With DFT-r2SCAN, we obtain for Cr2CAs (R-3m) an average Bader volume of Cr of 9.1 Å^3, an average Bader volume of C of 10.9 Å^3 and an average Bader volume of As of 19.2 Å^3.

Calculations on Ca<sub>4</sub>Mg<sub>3</sub>Ga (P4/mmm) with DFT-r2SCAN yield an average Bader volume of Ca of 17.4 Å^3, an average Bader volume of Mg of 41.5 Å^3 and an average Bader volume of Ga of 40.4 Å^3.

Calculations on Rb<sub>3</sub>Sc(OH)<sub>6</sub> (R-3c) with DFT-r2SCAN yield an average Bader volume of Rb of 25.7 Å^3, an average Bader volume of Sc of 8.5 Å^3, an average Bader volume of O of 17.8 Å^3 and an average Bader volume of H of 3.5 Å^3.

Calculations on half-Heusler NbCoSb (F-43m) with DFT-r2SCAN yield an average Bader volume of Nb of 15.5 Å^3, an average Bader volume of Co of 13.9 Å^3 and an average Bader volume of Sb of 23.2 Å^3.

With DFT-r2SCAN, we obtain for Ag<sub>5</sub>SnSe<sub>5</sub> (C2/m) an average Bader volume of Ag of 21.5 Å^3, an average Bader volume of Sn of 17.7 Å^3 and an average Bader volume of Se of 24.8 Å^3.

With r2SCAN+U, we obtain for Sr<sub>3</sub>TiTaO<sub>7</sub> (Imm2) an average Bader volume of Sr of 16.6 Å^3, an average Bader volume of Ti of 7.3 Å^3, an average Bader volume of Ta of 9.1 Å^3 and an average Bader volume of O of 13.9 Å^3.

With DFT-r2SCAN, we obtain for Sc<sub>2</sub>OSe<sub>2</sub> (Ibam) an average Bader volume of Sc of 10.2 Å^3, an average Bader volume of O of 13.2 Å^3 and an average Bader volume of Se of 28.7 Å^3.

With DFT-r2SCAN, we obtain for Mg<sub>2</sub>CuAuAs<sub>2</sub> (Pm) an average Bader volume of Mg of 6.1 Å^3, an average Bader volume of Cu of 17.3 Å^3, an average Bader volume of Au of 27.4 Å^3 and an average Bader volume of As of 27.1 Å^3.

Calculations on Rb<sub>2</sub>K<sub>3</sub>TlF<sub>6</sub> (C2/m) with DFT-r2SCAN yield an average Bader volume of Rb of 25.4 Å^3, an average Bader volume of K of 19.7 Å^3, an average Bader volume of Tl of 29.3 Å^3 and an average Bader volume of F of 17.6 Å^3.

With DFT-r2SCAN, we obtain for La<sub>2</sub>AuZn<sub>3</sub>Ge<sub>4</sub> (P-4m2) an average Bader volume of La of 22.6 Å^3, an average Bader volume of Au of 23.5 Å^3, an average Bader volume of Zn of 15.3 Å^3 and an average Bader volume of Ge of 21.5 Å^3.

With r2SCAN+rVV10, we obtain for Cu<sub>4</sub>HfTe<sub>4</sub> (I-42m) an average Bader volume of Cu of 16.5 Å^3, an average Bader volume of Hf of 15.1 Å^3 and an average Bader volume of Te of 34.1 Å^3.

Calculations on NaVTeO<sub>5</sub> (P2<sub>1</sub>/c) with DFT-r2SCAN yield an average Bader volume of Na of 8.9 Å^3, an average Bader volume of V of 7.6 Å^3, an average Bader volume of Te of 15.6 Å^3 and an average Bader volume of O of 15.7 Å^3.

With DFT-r2SCAN, we obtain for YAu<sub>6</sub>Ga (C2/m) an average Bader volume of Y of 13.5 Å^3, an average Bader volume of Au of 20.2 Å^3 and an average Bader volume of Ga of 12.9 Å^3.

Calculations on Dy2Tl (Pmmn) with DFT-r2SCAN yield an average Bader volume of Dy of 21.8 Å^3 and an average Bader volume of Tl of 39.7 Å^3.

With r2SCAN+rVV10, we obtain for C<sub>4</sub>H<sub>4</sub>N<sub>4</sub>O<sub>2</sub>Zn (P2<sub>1</sub>/c) an average Bader volume of Zn of 10.9 Å^3, an average Bader volume of C of 6.9 Å^3, an average Bader volume of O of 15.5 Å^3, an average Bader volume of N of 13.4 Å^3 and an average Bader volume of H of 5.9 Å^3.

Calculations on Sc<sub>6</sub>Si<sub>5</sub> (Ibam) with DFT-r2SCAN yield an average Bader volume of Sc of 11.6 Å^3 and an average Bader volume of Si of 27.7 Å^3.

Calculations on TiNbTe<sub>4</sub> (C2/m) with r2SCAN+rVV10 yield an average Bader volume of Ti of 10.9 Å^3, an average Bader volume of Nb of 15.5 Å^3 and an average Bader volume of Te of 34.2 Å^3.

Calculations on Ca<sub>2</sub>Ag<sub>3</sub>Zn<sub>5</sub> (P-4m2) with DFT-r2SCAN yield an average Bader volume of Ca of 14.6 Å^3, an average Bader volume of Ag of 24.4 Å^3 and an average Bader volume of Zn of 18.9 Å^3.

With DFT-r2SCAN, we obtain for Ru3AlGe2 (Cmmm) an average Bader volume of Ru of 17.1 Å^3, an average Bader volume of Al of 5.0 Å^3 and an average Bader volume of Ge of 12.0 Å^3.

With DFT-r2SCAN, we obtain for La<sub>2</sub>Ru<sub>3</sub> (Cmce) an average Bader volume of La of 22.0 Å^3 and an average Bader volume of Ru of 22.0 Å^3.

With DFT-r2SCAN, we obtain for CrFe2GaC (P4/mmm) an average Bader volume of Cr of 10.3 Å^3, an average Bader volume of Fe of 10.9 Å^3, an average Bader volume of Ga of 15.1 Å^3 and an average Bader volume of C of 9.1 Å^3.

With DFT-r2SCAN, we obtain for Zr5MoRh4 (P4/mmm) an average Bader volume of Zr of 13.8 Å^3, an average Bader volume of Mo of 21.8 Å^3 and an average Bader volume of Rh of 21.9 Å^3.

Calculations on Zr<sub>3</sub>SnO (Cmcm) with DFT-r2SCAN yield an average Bader volume of Zr of 17.1 Å^3, an average Bader volume of Sn of 28.8 Å^3 and an average Bader volume of O of 11.1 Å^3.

Calculations on KNpO<sub>2</sub>(CO<sub>3</sub>) (P6<sub>3</sub>/mmc) with r2SCAN+U yield an average Bader volume of K of 19.1 Å^3, an average Bader volume of Np of 15.7 Å^3, an average Bader volume of C of 3.0 Å^3 and an average Bader volume of O of 15.1 Å^3.

Calculations on Mn<sub>2</sub>Nb<sub>3</sub>VO<sub>12</sub> (Pc) with r2SCAN+U yield an average Bader volume of Mn of 9.6 Å^3, an average Bader volume of Nb of 9.3 Å^3, an average Bader volume of V of 6.5 Å^3 and an average Bader volume of O of 12.6 Å^3.

Calculations on Bi3TeS2 (P-3m1) with r2SCAN+rVV10 yield an average Bader volume of Bi of 28.1 Å^3, an average Bader volume of Te of 38.9 Å^3 and an average Bader volume of S of 28.6 Å^3.

With DFT-r2SCAN, we obtain for TmZn12 (I4/mmm) an average Bader volume of Tm of 16.4 Å^3 and an average Bader volume of Zn of 14.8 Å^3.

With r2SCAN+U+rVV10, we obtain for MgCr<sub>2</sub>F<sub>12</sub> (P-1) an average Bader volume of Mg of 4.5 Å^3, an average Bader volume of Cr of 5.8 Å^3 and an average Bader volume of F of 13.3 Å^3.

With r2SCAN+U, we obtain for TlTiVF6 (C2/c) an average Bader volume of Tl of 32.1 Å^3, an average Bader volume of Ti of 8.2 Å^3, an average Bader volume of V of 10.9 Å^3 and an average Bader volume of F of 16.0 Å^3.

With DFT-r2SCAN, we obtain for Y4Pd3Ga16 (P4/mmm) an average Bader volume of Y of 15.5 Å^3, an average Bader volume of Pd of 20.0 Å^3 and an average Bader volume of Ga of 18.6 Å^3.

Calculations on Rb<sub>2</sub>CePaSe<sub>4</sub> (P2/m) with r2SCAN+rVV10 yield an average Bader volume of Rb of 28.6 Å^3, an average Bader volume of Ce of 22.0 Å^3, an average Bader volume of Pa of 23.3 Å^3 and an average Bader volume of Se of 38.6 Å^3.

Calculations on La<sub>2</sub>Sn<sub>3</sub> (P4/mbm) with DFT-r2SCAN yield an average Bader volume of La of 25.7 Å^3 and an average Bader volume of Sn of 34.2 Å^3.